Rb2Sn2O3 (R-3m), +0.5% biaxial strain in the (0001) plane
functional: PBE
remark: doubtful: the differences between the cells may be largely numerical noise or rounding
m<sub>h</sub>* (harmonic average over directions): 0.253 m_e

NbWS<sub>4</sub>, sheet, +1.2% in-plane biaxial strain
functional: MS2
computed VBM–CBM gap: 0.00 eV